Simulation summary

PdRhTi₄ in Cmmm, No. 65; DFT (r2SCAN); hyperbolic spectral bandwidth Δ(ħω): 0.00 eV; absorptive part ε2 of the interband dielectric function averaged from 800 to 2500 nm: 40
RbLa9Ir4O24 in I4/m; DFT (r2SCAN); ΔEf: -2.64 eV atom⁻¹